Formula	Symmetry	Theory	Result	measured
ordered SnAs0.75P0.25	Pm-3m, no. 221	SevenNet-0 (machine-learned potential)	polycrystalline shear modulus in the Voigt-Reuss-Hill approximation 27.56 GPa; isotropic Young's modulus in the Voigt–Reuss–Hill (VRH) scheme 68.96 GPa; highest Γ-point phonon frequency of the simulation cell 116.6 cm⁻¹; ΔE_mix vs. Fm-3m SnP and Fm-3m SnAs 20.03 meV per atom; polycrystalline Poisson's ratio ν (Hill average) 0.251; polycrystalline P-wave velocity 3.625 km/s	-
SnGeSi2O8	C2, no. 5	MACE-MPA-0 (machine-learned potential)	polycrystalline shear modulus in the Voigt-Reuss-Hill approximation 24.58 GPa; isotropic Young's modulus in the Voigt–Reuss–Hill (VRH) scheme 50.38 GPa; highest Γ-point phonon frequency of the simulation cell 1042 cm⁻¹; ΔE_mix vs. C2221 GeSiO4 and C2221 SnSiO4 -0.807 meV per atom	-
GaAlNP	P3m1	DFT (PBEsol)	polycrystalline shear modulus in the Voigt-Reuss-Hill approximation 56.41 GPa; isotropic Young's modulus in the Voigt–Reuss–Hill (VRH) scheme 145.3 GPa; second-order elastic constant C11 183.1 GPa; second-order elastic constant C12 78.79 GPa; second-order elastic constant C13 64.94 GPa; second-order elastic constant C33 250.4 GPa	-
CrGeTe2	Pnnm, no. 58	PET-OMat-S (machine-learned potential)	polycrystalline shear modulus in the Voigt-Reuss-Hill approximation 19.87 GPa; isotropic Young's modulus in the Voigt–Reuss–Hill (VRH) scheme 52.22 GPa	-
ordered Mg0.5Zn0.5O	P3m1, no. 156	r2SCAN meta-GGA	polycrystalline shear modulus in the Voigt-Reuss-Hill approximation 46.35 GPa; isotropic Young's modulus in the Voigt–Reuss–Hill (VRH) scheme 124.9 GPa; second-order elastic constant C11 207.7 GPa; second-order elastic constant C12 116.0 GPa; second-order elastic constant C13 102.1 GPa; second-order elastic constant C33 180.4 GPa	-
zinc-blende CdSe	F-43m	bond-order (force field)	polycrystalline shear modulus in the Voigt-Reuss-Hill approximation 18.51 GPa; isotropic Young's modulus in the Voigt–Reuss–Hill (VRH) scheme 49.69 GPa; second-order elastic constant C11 70.57 GPa; second-order elastic constant C12 43.50 GPa; second-order elastic constant C44 22.82 GPa; highest Γ-point phonon frequency of the simulation cell 227.3 cm⁻¹	CdSe (F-43m): Young's modulus = 53 GPa (film, on GaSb (211)B substrate, nanoindentation); CdSe (P63mc): shear modulus = 15.3 GPa
Se2SiO6	P2_1/c, no. 14	SevenNet-l3i5 (machine-learned potential)	polycrystalline shear modulus in the Voigt-Reuss-Hill approximation 28.89 GPa; isotropic Young's modulus in the Voigt–Reuss–Hill (VRH) scheme 71.70 GPa; polycrystalline Poisson's ratio ν (Hill average) 0.241; polycrystalline P-wave velocity 4.737 km/s; transverse sound velocity vt of the polycrystalline aggregate 2.767 km/s; Debye temperature derived from elastic moduli 381.0 K	-
NaLiSi4N6	Cm	PET-OMat-S (machine-learned potential)	polycrystalline shear modulus in the Voigt-Reuss-Hill approximation 118.6 GPa; isotropic Young's modulus in the Voigt–Reuss–Hill (VRH) scheme 287.7 GPa; highest Γ-point phonon frequency of the simulation cell 1116 cm⁻¹; ΔE_mix vs. Cmc21 NaSi2N3 and Cmc21 LiSi2N3 11.68 meV per atom; polycrystalline Poisson's ratio ν (Hill average) 0.213; polycrystalline P-wave velocity 10.39 km/s	-